{"formula": "C18H36N8O8S2", "sg": "P-1", "xc": "r2SCAN+rVV10", "number of electrons in occupied 2p states per C atom": 2.5, "band center ε_2p − E_VBM of occupied C states [eV]": -4.88, "number of electrons in occupied 1s states per H atom": 0.6, "band center ε_1s − E_VBM of occupied H states [eV]": -5.80, "number of electrons in occupied 2p states per O atom": 4.7, "band center ε_2p − E_VBM of occupied O states [eV]": -3.49}
{"formula": "F8OV2", "sg": "P2/c", "xc": "r2SCAN+rVV10", "energy separation ΔE to the next valence band [eV]": 0.00}
{"formula": "Nb2CuZn", "sg": "P4/mmm", "xc": "r2SCAN", "average partial charge on niobium by Bader partitioning [e]": 0.65, "average partial charge on copper by Bader partitioning [e]": -0.74, "average partial charge on zinc by Bader partitioning [e]": -0.55}
{"formula": "Ag3TaSe4", "sg": "P-43m", "xc": "r2SCAN+rVV10", "density-of-states mass of conduction electrons [m0]": 1.8, "effective density of states at the conduction band edge at 300 K [cm⁻³]": 6.3e+19, "energy separation between the two lowest conduction bands [eV]": 0.30, "effective hole mass [m0]": 0.74, "valence band DOS mass [m0]": 1.9, "N_V (300 K) [cm⁻³]": 6.7e+19}
{"formula": "MgSe4Sn2Sr", "sg": "P2/m", "xc": "r2SCAN+rVV10", "effective mass of holes at 7° to the c-axis [m0]": 0.22, "hole effective mass m_h* at 7° from the (100) normal [m0]": 0.34, "hole effective mass along the b axis [m0]": 0.37}
{"formula": "MgRhZn6", "sg": "P6/mmm", "xc": "r2SCAN", "average partial charge on magnesium by Bader partitioning [e]": 1.60, "average partial charge on rhodium by Bader partitioning [e]": -0.92, "average partial charge on zinc by Bader partitioning [e]": -0.11}
{"formula": "Br6NaTlU", "sg": "P-31c", "xc": "r2SCAN+U", "site-projected magnetic moment of U [μ_B]": 1.97}
{"formula": "CrFeIrO6", "sg": "P-31c", "xc": "r2SCAN+U", "plasma frequency [eV]": 0.67, "rms band velocity at the Fermi level [×10⁵ m/s]": 1.39, "ρ·λ [×10⁻¹⁶ Ω m²]": 163, "min. plasma freq. [eV]": 0.52, "plasma frequency along the direction where it is highest [eV]": 0.73, "ρλ product along the best axis [×10⁻¹⁶ Ω m²]": 141}
{"formula": "Na2PuSe4Sr", "sg": "P2/m", "xc": "r2SCAN+rVV10", "total magnetic moment per atom [μ_B/atom]": 0.00}
{"formula": "BCa2GaPt6", "sg": "R-3m", "xc": "r2SCAN", "ε″ (interband, 0.5 eV)": 27, "ε″ (interband, 0.75 eV)": 22, "ε″ (interband, 1 eV)": 19, "ε″ (interband, 1.25 eV)": 24, "ε″ (interband, 1.5 eV)": 28, "ε″ (interband, 2 eV)": 19}
{"formula": "K3Mo2O8Rb", "sg": "P-3m1", "xc": "r2SCAN", "average atomic basin volume of rubidium from Bader analysis [Å^3]": 25.1, "average atomic basin volume of potassium from Bader analysis [Å^3]": 22.3, "average atomic basin volume of molybdenum from Bader analysis [Å^3]": 11.3, "average atomic basin volume of oxygen from Bader analysis [Å^3]": 20.3}
{"formula": "RaFe2Se4", "sg": "I4/m", "xc": "r2SCAN+rVV10", "magnitude of m_s(Fe) with SOC [μ_B]": 3.23}
{"formula": "As2PdY", "sg": "P4/nmm", "xc": "r2SCAN", "unscreened Drude plasma energy [eV]": 4.41, "lowest principal unscreened plasma frequency [eV]": 2.88, "lowest volume plasmon energy E_p [eV]": 16.70, "−ε_1/ε_2 at 633 nm": 0.46, "solar absorptivity of the opaque material [%]": 36, "visible transmittance T_vis at a film thickness of 10 nm [%]": 43}
{"formula": "In2Sc3Se6", "sg": "C2/m", "xc": "r2SCAN+rVV10", "NN Sc–Se separation [Å]": 2.68, "NN In–Se separation [Å]": 3.00}
{"formula": "Co2InTb", "sg": "Pmma", "xc": "r2SCAN", "product of resistivity and electron mean free path along the least favourable axis [×10⁻¹⁶ Ω m²]": 62.3}
{"formula": "Ge3La2Pd6", "sg": "P-62m", "xc": "r2SCAN", "La 5d contribution to N(E_F) in states per eV per La atom": 0.64, "La 4f contribution to N(E_F) in states per eV per La atom": 0.087, "Pd 4d contribution to N(E_F) in states per eV per Pd atom": 0.38, "Ge 4s contribution to N(E_F) in states per eV per Ge atom": 0.040, "Ge 4p contribution to N(E_F) in states per eV per Ge atom": 0.77}